Simulation summary

Calculations on Ir(NH₂OH)(H₂O)₅³⁺ (aq) (octahedral, singlet, ligand bound by 1 amine N, protonated at O on N; ligand, in any protonation state: hydroxylamine) with ωB97M-V/SMD//B3LYP-D4 with no outer waters yield an Ir IAO atomic charge of 1.36 e, a total IAO charge on coordinated NH₂OH of 0.38 e, a ⟨q_IAO⟩ of the H₂O ligands of 0.25 e and a most positive H atomic charge (IAO) of 0.459 e.
With ωB97M-V/SMD//B3LYP-D4 with no outer waters, we obtain for [IrCl₆]³⁻ in aqueous solution (octahedral, S = 0) an Ir IAO atomic charge of 0.89 e and an average IAO charge per Cl ligand of -0.65 e.
Calculations on [IrCl₅(H₂O)]²⁻ in aqueous solution (octahedral, S = 0) with ωB97M-V/SMD//B3LYP-D4 with no outer waters yield an Ir IAO atomic charge of 0.94 e, an average IAO charge per Cl ligand of -0.62 e, a net IAO charge on the coordinated water molecule of 0.17 e and a most positive H atomic charge (IAO) of 0.426 e.
Calculations on [Ir(OH)₅(H₂O)]⁻ in aqueous solution (octahedral, one unpaired electron) with ωB97M-V/SMD//B3LYP-D4 with no outer waters yield an Ir IAO atomic charge of 1.68 e, a net IAO charge on the coordinated water molecule of 0.19 e, an average IAO charge per hydroxide ligand of -0.57 e, a most positive H atomic charge (IAO) of 0.441 e and a spin population on Ir of 0.76.
With ωB97M-V/SMD//B3LYP-D4 with no outer waters, we obtain for [IrCl₆]²⁻ in aqueous solution (octahedral, one unpaired electron) an Ir IAO atomic charge of 1.19 e, an average IAO charge per Cl ligand of -0.53 e and a spin population on Ir of 0.83.